Simulation summary

an As dangling bond (backed by two Ga and one In) with O in place of the As near the interface of Al2O3 on In0.5Ga0.5As(110) (1.0 Å into the In0.5Ga0.5As from interface 2, the lower (110) face of In0.5Ga0.5As against Al2O3) was studied in HISS (remark: one site in one model; the defect moves or rebonds away from this site; a nearby site is lower; a lower state of another sort isn't counted; includes a wider rearrangement of the stack; the same calculation in HSE06 missed its lab check), where its Et − Ev (0/-2), In₀.₅Ga₀.₅As equals 0.41 eV.